First-principles data

SrPdO3 [P6322] was studied in r²SCAN, where its unit-cell parameter a equals 5.712 Å, its c-axis length equals 5.380 Å, its ρ equals 5.287 g cm⁻³, its average distance from each atom to its closest neighbor equals 2.117 Å and its avg. distance from Pd to its 6 NNs equals 2.016 Å. ZnMg3 [P-6m2, #187] was studied in PET-OMAD-S (machine-learned potential), where its cell volume per atom equals 20 A^3/atom. Within r²SCAN, Cd2HgSSe2 [P3m1] is found to have a reciprocal of the direction-averaged inverse hole effective mass of 0.131 mₑ. Pd2Tl3 [P-3m1, #164] (-1.6% biaxial strain in the (10-10) plane) was studied in optB88-vdW, where its mean density of states in a window of roughly ±0.2 eV centred on E_F equals 0.302 states/eV per atom.